Simulation summary

crystal; space group; system; method; remark; result
slab model of the orthorhombic Pca21 HfO2 (101) surface (free-standing, 5 cation layers); -; polar axis [001], no adsorbates; one-shot HSE06 on r2SCAN+rVV10 orbitals and geometries; "not checked against measurements; includes the effect of the field from its faces' net charge; it may have no barrier to the lower form; only metastable"; "slab energy in excess of the bulk crystal divided by the total area of both surfaces 1.971 J/m²; relative energy with the bulk monoclinic (P21/c) phase set to zero 967.2 meV per cation"
Si-I; -; hydrogen–iron complex (H_i–Fe_i), charge 0, spin 3/2, about Cs symmetry, nucleus: Si with 1 H at 1.58 Å, 3 Si at 2.32 to 2.39 Å and 1 Fe at 2.39 Å, 2.39 Å from the atom with the most spin; HSE; the isotropic part lacks core polarization; "smallest-magnitude principal value of the ²⁹Si hyperfine tensor -5.26 MHz; median-magnitude eigenvalue of A(²⁹Si) -7.66 MHz; silicon-29 hyperfine interaction along the principal axis of strongest coupling -12.0 MHz"
gas-phase reaction Sn(NH2)3(NMe2) → Sn(NH2)3 + NMe2; -; -; PBE0-D3(BJ); -; "Sn-L bond length in the reactant (L = leaving ligand, bound through N) 2.017 Å; total WMBO to the leaving ligand 0.78; relaxed force constant of the dissociating bond 271 N/m; Bader fragment charge of the leaving ligand before dissociation -0.54 e; bond snapping energy (electronic, unrelaxed fragments) 264 kJ mol⁻¹"
neodymium-doped wurtzite AlN (4.17% of cation sites); -; 0 GPa, Al46Nd2N48 quasirandom supercell, single configuration, one polar domain; r²SCAN; not checked against measurements; "C11 374 GPa; C12 135 GPa; C13 107 GPa; C33 360 GPa; C44 111 GPa"
a-GaZnO (Ga:Zn = 1:2); -; "O atom (bonded to 3 Ga and 1 Zn; to 2 Ga and 2 Zn without the defect; 3.07 Å from the defect) at interstitial H (charge -1; as H on metal; nearest metals Zn at 1.6 Å, Zn at 1.6 Å, Zn at 2.6 Å, Zn at 2.8 Å and Zn at 3.5 Å)"; r²SCAN; "not checked against measurements; a learned potential made the glass; usually not the lowest form at this charge; includes a lasting rearrangement of the glass; without the cell's charged background, about 0.2 eV higher per unit of positive charge; with the core hole its sign may differ"; "initial-state O 1s core-level shift (CLS) from the mean O binding energy in the defect-free film -0.17 eV; O 1s BE shift (initial state only, same atom, defective minus pristine) -0.17 eV"
a-InZnO (In:Zn = 2:1); -; "O atom (bonded to 4 In; 2.73 Å from the defect) at an O vacancy (charge 0; the missing O was bonded to 3 In; nearest metals In at 1.4 Å, In at 2.1 Å, In at 2.4 Å, In at 3.3 Å and In at 3.3 Å)"; r²SCAN; "such values missed their lab check; a learned potential made the glass"; "¹⁷O C_Q -3.38 MHz; EFG asymmetry parameter η 0.50"
CH3C* → CH2C* + H* on Rh(111); -; -; rev-vdW-DF2; -; "carbon-hydrogen distance in the activated complex (bond being broken) 1.61 Å; rigid-slab imaginary frequency at the first-order saddle point, given as a positive number 866 cm^-1; net adsorbate charge at the transition state from Bader analysis -0.23 e; ZPE difference between transition state and initial state -0.13 eV"
a-Al2O3 with a surface OH coverage of 7.2 per nm²; -; "MoCl5 adsorbed on a full inhibitor layer of butyl(dimethylamino)dimethylsilane (bound by SiMe2(nBu)(NMe2) + H* → SiC6H15* + C2H7N; 2.7 per nm²), supercell area of 1.11 nm²"; optB88-vdW//r2SCAN+rVV10; "not checked against measurements; one patch of a glass that a learned potential made; the slab has a lower form"; molecular adsorption energy (negative if bound) -0.83 eV
methylated silica glass (SiCOH) with three Si atoms per methyl group (simulation cell Si30C10O55H30); -; one CO2 molecule, lowest-energy site in one cell, centered 3 Å from the nearest atom of the pristine glass, shortest contact O–H 2.72 Å; rev-vdW-DF2 on r2SCAN+rVV10 geometries; "not checked against measurements; the glass is a bond-switching model"; E_sol (vs. free gas, < 0 if bound) -0.36 eV
F_i in a-In-Ga-Zn-O (In:Ga:Zn = 3:2:1); -; fluoride site at q = -1, bond lengths F–Ga 2.04 Å and F–In 2.21 Å, E_F at the CBM, referenced to ½F2; r²SCAN; "a learned potential made the glass; not checked against measurements; one site in one model"; defect formation energy, q = -1 -3.06 eV
wurtzite AlN with Ca on 16.7% of the cation sites and Hf on 16.7% of the cation sites; -; stress-free, one quasi-random Al32Ca8Hf8N48 cell; r2SCAN+rVV10; -; "mean Z*_⊥(N), perpendicular to c -2.70 e; mean Z*_33 of N (3 ∥ c) -2.83 e"
Mo2C; Pbcn; aluminum diffusing by the vacancy mechanism, substituting for Mo, with an Mo vacancy partner, cell setting a < c < b; RPBE on r2SCAN geometries; "not checked against measurements; activation energies built on it missed their lab check"; "E_m along [101] 2.57 eV; upper estimate of the hopping barrier for two-dimensional migration within the (010) plane 2.67 eV; upper bound on the migration barrier for three-dimensional diffusion 2.67 eV; peak energy of the highest impurity–vacancy exchange step, measured from the most strongly bound impurity–vacancy pair 2.36 eV"
the reaction MoHCp(CO)3* + H* → MoCp(CO)3* + H2* on Mo(110); -; -; rev-vdW-DF2; this method puts whole depositions too far uphill; ΔE_r (each adsorbed species calculated separately) -0.08 eV
bare NiAl(110); -; "surface Al atom (bonded to 6 Ni and 4 Al, and to S of the adsorbate; level with the adsorbate-free surface's top heavy atom; one of 2 alike) beside adsorbed atomic S, coverage 1.08 per nm²"; RPBE ΔSCF on r2SCAN+rVV10 geometries; "its lab check passed, but had no case like this; its calibration, in a metal, may not carry over"; binding energy of the Al 2p3/2 photoemission line (zero at the Fermi level, calibrated using one measured line) 72.81 eV
O-deficient, Nd-doped monoclinic Hf0.5Zr0.5O2 (P21/c), 12.5% of cation sites holding Nd and 3.12% of O sites empty for charge neutrality; -; zero stress, one Hf14Zr14Nd4O62 special quasirandom structure (SQS); HSE06 on r2SCAN+rVV10 geometries; "not checked against measurements; 4f levels left out"; "HOMO offset relative to the polar orthorhombic Pca2_1 phase, with levels aligned at the anions 0.00 eV; CBO with respect to the polar Pca21 phase, aligned at the anions -0.04 eV"
hexagonal BN; -; interstitial arsenic atom; r2SCAN+rVV10; -; "d_min(As–N), q = +3 1.99 Å; d_min(As–N), q = +2 2.07 Å; d_min(As–N), q = +1 2.26 Å; d_min(As–N), q = 0 2.05 Å; d_min(As–N), q = -1 2.02 Å; d_min(As–B), q = -2 2.08 Å"
the aqueous half-reaction [Cu(SO4)2(H2O)4]²⁻ + e⁻ ⇌ [Cu(SO4)2]³⁻ + 4 H2O; -; ligand, in any protonation state: sulfate; PBE0-D3(BJ)/SMD//B3LYP-D4 with no outer waters and a literature proton hydration energy; "the same calculation in ωB97M-V/SMD missed its lab check; the method's mean absolute error on like measurements is 0.38 V"; E°_red (vs. SHE) -0.01 V
amorphous In-Ga-Zn oxide (In:Ga:Zn = 1:3:6); -; "In atom (bonded to 6 O; 3.85 Å from the defect) at an O vacancy holding one H (charge +1; as H on metal; the missing O was bonded to 1 In, 1 Ga and 2 Zn; nearest metals Ga at 1.9 Å, Zn at 2.0 Å, Zn at 2.4 Å, In at 2.8 Å and Zn at 3.6 Å)"; HSE06 on r2SCAN geometries; "such values missed their lab check, which had only other elements; a learned potential made the glass; the sign means little, as η is near 1"; ¹¹⁵In quadrupolar coupling constant C_Q 185 MHz
zincblende GaP; F-43m; hydrogen dopant on a phosphorus site, q = 0, H displaced into an interstitial–vacancy-like geometry, n_def = 1 × 10²⁰ cm⁻³; PBEsol (partly with r2SCAN force constants) + T-matrix and Boltzmann transport; the same calculation in r2SCAN missed its lab check; "lattice thermal conductivity at 300 K with a boundary scattering length of 20 nm 5.40 W/(m·K); lattice thermal conductivity at 300 K with a boundary scattering length of 100 nm 9.81 W/(m·K); lattice thermal conductivity at 300 K with a boundary scattering length of 1000 nm 17.1 W/(m·K)"
an isolated pair of neutral Ni and Os atoms; -; lowest electronic state found, spin-unrestricted; scalar-relativistic MP2; "less sure, as one determinant describes the pair poorly; unlike r2SCAN's"; "number of excess majority-spin electrons at a distance of 1.6 Å 2; number of excess majority-spin electrons at a distance of 1.8 Å 2; number of excess majority-spin electrons at a distance of 2 Å 6"
the first intermediate in the aqueous cleavage of the Si-Si bond of SiH-Si at a corner of a ten-atom cage cut from silicon and capped with H, as on a (111) face (a cluster model of silicon) by F⁻; -; "3 further explicit waters, etchant at 1 mol/L, associative path; at this point: adduct"; ωB97M-V/SMD//B3LYP-D4; -; "Si(central)–Si(leaving) Wiberg index 0.85; q_IAO(central Si) 0.27 e; IAO partial charge of the leaving silicon atom 0.10 e; WBI of the newly formed Si–F bond 0.17"
gas-phase H2O elimination from Ga(OH2)⁺ leaving bare Ga⁺; -; -; ωB97M-V//ωB97X-D3(BJ); not checked against measurements; E_diss at 0 K 1.03 eV
gas-phase dissociation VCp → V + Cp; -; -; CCSD(T)//ωB97X-D3(BJ); "not checked against measurements; a ground state's spin is unsure"; ΔE_diss(0 K) 3.72 eV
silanol-terminated SiO2 (α-cristobalite, (101) face) with 4.9 single ≡Si–OH sites per nm²; -; "C atom (in a molecule with no bond to the surface; bonded to O and 2 C; one of 2 alike) of intact adsorbed acetylacetone (enol), adsorbed at a surface density of 0.61 × 10¹⁴ per cm²"; r2SCAN on r2SCAN+rVV10 geometries; -; "ground-state Bader charge of C 0.78 e; C Bader charge (core-hole state, incl. hole charge) -0.32 e; adsorbate's uptake of Bader electrons in response to core ionisation (overstates the charge transfer) 0.08"